Simulation summary

| formula | space group | case | theory | remark | result | measured |
|---|---|---|---|---|---|---|
| body-centered cubic titanium | - | - | r2SCAN | - | electronic DOS in a window of about ±0.2 eV centered on the Fermi energy 2.222 states/eV per atom; Fermi velocity averaged over the Fermi surface 3.016 10⁵ m/s | - |
| Y2ScInN4 | R3m | -3% biaxial strain in the (0001) plane | PBEsol | - | lowest optical phonon frequency at Γ (imaginary shown as negative) 95.55 cm-1 | - |
| ferroelectric LiNbO3 | R3c | - | r2SCAN | - | elastic stiffness constant C33 240.8 GPa; elastic stiffness constant C44 59.28 GPa; Poisson's ratio (Hill) 0.258; longitudinal sound velocity vl (polycrystalline) 6.666 km s⁻¹; transverse wave speed cT in a polycrystalline solid 3.807 km s⁻¹; Debye temperature (elastic) 573.6 K | C33 = 243 GPa (trigonal, single crystal, 298 K, adiabatic), C44 = 60.1 GPa (trigonal, single crystal, 293 K, ultrasonic), Poisson's ratio = 0.25, longitudinal speed of sound = 7.36 km/s (thickness mode of piezoelectric plate), transverse speed of sound = 3600 m/s (single crystal, quasi-shear wave, about 5 deg from Z axis in Y-Z plane), Debye temperature = 503 K |
| TaNbO4 | P21/c | +1.5% uniaxial strain along [100] | SevenNet-0 (machine-learned potential) | - | strain energy 1.071 meV atom⁻¹; σ (uniaxial, tension positive) 1.860 GPa | - |
| Bi1 Hf2 K1 O6 | P4/mmm | - | PBE0 | - | computed direct band gap 4.906 eV | - |
| ordered In0.8Ga0.2Sb | R3m | - | PBE | - | V/N 35.2 Å^3/atom | - |
| C7 Si5 | Amm2 | - | r2SCAN | doubtful | electronic DOS in a window of about ±0.4 eV centered on the Fermi energy 0.149 states/eV per atom | - |
| O6 Pb2 Sn1 Ti1 | P4/mmm | - | PBEsol | without LO-TO splitting | highest phonon wavenumber at q = 0 (without LO–TO splitting) 741 cm-1 | - |
| CdZnTe2 | P3m1 | - | r2SCAN | - | computed band gap 1.32 eV | - |
| ZrSeTe | - | sheet, on the lattice of TiSeTe | PBE | - | electronic DOS in a window of about ±0.2 eV centered on the Fermi energy 0.383 states/eV per atom | - |
| Ca2 Cl6 Cs1 Rb1 | P4/mmm | on the lattice of CsRbPb2Cl6 | PBEsol | - | mean nearest-neighbour distance 3.032 angstrom; average distance from the Ca site to its 6 nearest neighbors 2.803 angstrom | - |
| I3 Li2 | R-3c | - | SCAN | - | electronic DOS in a window of about ±0.2 eV centered on the Fermi energy 0.941 states/eV per atom | - |